Simulation summary

monoclinic Sc₂InGa₃N₆ in Pm was studied in r2SCAN+D3(BJ)-ATM, where its formation energy equals -0.8 eV/atom.

orthorhombic BaCd₂O₃ in Immm was studied in DFT (LDA) (remark: doubtful), where its hole mass (harmonic mean over directions) equals 0.796 m_e.

orthorhombic ZrRuPtZn in Pmmm was studied in SevenNet-l3i5 (machine-learned potential), where its shear modulus (Hill average) equals 48.45 GPa, its Young's modulus (Hill average) equals 134.0 GPa, its Poisson's ratio (Hill average) equals 0.383, its longitudinal speed of sound in a polycrystal equals 4.697 km/s, its transverse speed of sound in a polycrystal equals 2.046 km/s and its elastic Debye temperature equals 271.7 K.

rhombohedral In₅Ga₂P₇ in R3m was studied in DFT (PBEsol), where its mean electron effective mass equals 0.07 m_e.

cubic ScZrRhCu in F-43m ((001) in-plane biaxial strain of +2.25%, no out-of-plane cell relaxation) was studied in hybrid DFT (HSE06), where its density of states within about 0.2 eV of the Fermi level equals 0.585 states/eV per atom, its mean Fermi velocity equals 4.859 10⁵ m/s, its energy relative to the unstrained cell equals 15.71 meV/atom and its mean in-plane stress, positive in tension equals 6.219 GPa.

Within GW (G0W0 from HSE06), tetragonal SrLa₂Te₂F₄ in I4/mmm is found to have a calculated smallest direct gap of 2.042 eV.

orthorhombic RbLiBr₂ in Immm (under 4.5 GPa) was studied in r2SCAN+D3(BJ)-ATM, where its static dielectric constant equals 5.

rhombohedral AuAgCl₆ in R-3 ((0001) in-plane biaxial strain of -0.5%) was studied in DFT (r2SCAN) (remark: without LO-TO splitting), where its highest zone-center phonon frequency equals 308 cm-1.

Within HSEsol, tetragonal V₅RuGa₂ in P-4m2 is found to have a density of states within about 0.2 eV of the Fermi level of 0.744 states/eV per atom.

Within PET-OMAD-S (machine-learned potential), cubic Ni₃RhSi₈ in Pm-3m is found to have a volume of 13 Å³/atom.

Within HSE06+D3(BJ), trigonal HfZrSe₂Te₂ in P-3m1 is found to have a lowest optical phonon at the zone centre (negative if imaginary) of 31.87 cm⁻¹.

Within hybrid DFT (HSE06), Hf2ZnN in C2/m is found to have a calculated band gap of 0.0 eV.

Within DFT (r2SCAN), NbTa2C3 in C2/m is found to have a calculated band gap of 0.0 eV.

Within SevenNet-0 (machine-learned potential), LaZnAs in P3m1 is found to have a bulk modulus of 65 GPa.

orthorhombic InGaTe₃ in Cmc2₁ was studied in BEEF-vdW, where its volume equals 35 Å³/atom.

rhombohedral Sn₂Ge₃Se₂Te₃ in R3m was studied in hybrid DFT (HSE06), where its mean electron effective mass equals 0.22 m_e.